According to HSE, N on O's site next to Nb on Zr's site in monoclinic ZrO2 (P21/c) (in its lowest form at each charge) (remark: not checked against measurements) has a relaxation volume in charge state -1 with the Fermi level at the valence band maximum of -0.2 Å3 and a relaxation volume in charge state -1 with the Fermi level at the conduction band minimum of 0.4 Å3. According to HSE, osmium at the gallium position in wurtzite gallium(III) nitride (lowest-energy configuration for each charge state) (remark: not checked against measurements) has a relaxation volume in charge state +1 with the Fermi level at the valence band maximum of 3.7 Å3, a relaxation volume in charge state +1 with the Fermi level at the conduction band minimum of 9.8 Å3, a linear strain dependence of the formation energy under in-plane biaxial tension on (001), defect charge +1, Fermi level pinned at the valence band edge of -117 meV/% and a first derivative of the defect formation energy with respect to tensile strain, [100] uniaxial stress, q = +1, Fermi level pinned at the top of the valence band of -40 meV/%. At the DD-r²SCAN level, Ir on Ga's site in zinc-blende GaAs (F-43m) (in its lowest form at each charge) shows a relaxation volume in charge state +1 with the Fermi level at the valence band maximum of -1.4 Å3, a relaxation volume in charge state +1 with the Fermi level at the conduction band minimum of 16.7 Å3, a minimum dE_f/dε over defect orientations for biaxial tensile strain in the (001) plane, q = +1, EF at the VBM of -27 meV/%, a (dE_f/dε_∥)_max over orientations, (001) biaxial strain, tension positive, q = +1, EF = E_VBM of 25 meV/%, a dE_f/dε for uniaxial stress ∥ [110] (ε > 0 in tension, q = +1, EF = E_VBM, min. over orientations) of -46 meV/% and a max ∂E_form/∂ε for [110] uniaxial stress, tension positive, maximum taken over orientations, charge state q = +1, εF = VBM of 19 meV/%. According to DD-r²SCAN, Be on Ga's site next to Ca on Ga's site in beta-Ga2O3 (C2/m) (in its lowest form at each charge) (remark: not checked against measurements) has a relaxation volume of the defect with charge 0 of 7.1 Å3, a slope of the defect formation energy versus biaxial strain in the (001) plane (tensile positive) for charge state 0 of -183 meV/% and a formation energy change per unit tensile strain under [100] uniaxial stress, defect charge 0 of -74 meV/%.